Task: estimate the HSE03 result for N-site C in P4N3Cl11 (space group No. 146) (1 in 6).
Answer: calculated largest Eg near the Fermi energy 2.389 eV, calculated ε(lowest unoccupied) − ε(highest occupied) 1.415 eV, total magnetic moment per cell 1 μB and largest on-site spin moment 0.407 μB

Q: What does HSE06 give for BiSF (space group P63mc)?
A: The calculated largest Eg near the Fermi energy is 2.346 eV and the calculated ε(lowest unoccupied) − ε(highest occupied) is 2.346 eV.